ZrIBr in P-6m2, #187, temperature: 300 by Boltzmann equation in PET-MAD, on a structure that the potential relaxed and DFT didn't -> directionally averaged lattice contribution to the thermal conductivity at 300 K (MLFF + BTE) 9.47 W/(m·K), lattice thermal conductivity along the most conductive direction at 300 K from the Boltzmann transport equation with a machine-learned potential 14.10 W/(m·K), κ<sub>L</sub> along the lowest-κ direction at 300 K (MLIP, BTE) 0.19 W/(m·K), anisotropy factor κ<sub>lat</sub>(max)/κ<sub>lat</sub>(min) at T = 300 K from the BTE with MLIP force constants 73.96, κ<sub>L</sub>,avg (300 K, isotopically pure, BTE, MLIP) 9.62 W/(m·K), phonon ⟨Γ/ω⟩ at 300 K (MLIP, BTE) 1.1 %
PdZr<sub>2</sub>Se<sub>2</sub>S<sub>2</sub> in Pm, #6 by r2SCAN -> m<sub>h</sub>* along the heaviest direction 3.45 m₀, valence-band DOS effective mass 1.19 m₀, VB1–VB2 splitting at the VBM 0.05 eV, minimum energy spacing between the highest and second-highest valence bands near the band edge 0.04 eV
YH<sub>2</sub>Br in R-3m, #166 by r2SCAN+rVV10, averaged at 300 K -> mean hole effective mass m<sub>h</sub>* 0.29 m₀
RbNa<sub>3</sub>Mg<sub>4</sub>F<sub>12</sub> in R3, #146 by r2SCAN -> ion-clamped dielectric constant 1.96, lowest optical phonon frequency 61 cm-1, highest zone-centre vibrational frequency including the LO shift 580 cm-1, ν(Na) for oscillation in unison with its own images 160 cm-1
MgRuGe in P4/nmm, #129 by PBEsol -> intrinsic resistivity at 300 K 22.8 μΩ cm
YAuAl<sub>3</sub> in I4mm, #107 by phonons alone in r2SCAN, at 300 K -> electron λ<sub>mfp</sub> (300 K, r2SCAN) 13.3 nm
Gd<sub>2</sub>SnBr<sub>2</sub> in P-3m1, #164 by r2SCAN+rVV10, calibrated -> ¹¹⁹Sn Mössbauer isomer shift 1.89 mm/s
TlGeI2Br in Pc by r2SCAN+rVV10 -> net magnetic moment μ 0.00 μB/atom
Li<sub>2</sub>WO<sub>3</sub>(TeO<sub>3</sub>) in P3, #143 by HSE06 -> calculated E<sub>gap</sub> 3.84 eV
Hg<sub>7</sub>Sb<sub>2</sub> in R-3, #148 by r2SCAN+rVV10 -> net magnetic moment μ 0.00 μB/atom
Sc<sub>3</sub>TcAg<sub>2</sub> in P4/mmm, #123 by r2SCAN -> V/N 18.9 Å³ per atom
NaNbBr<sub>3</sub>Cl<sub>5</sub> in P1, #1 by HSE06 -> calculated smallest valence-to-conduction band separation at the same k-point 2.37 eV